{"compound": "MnCoPd", "space_group": "P3m1", "method": "SevenNet-0 (machine-learned potential)", "B0 [GPa]": 276}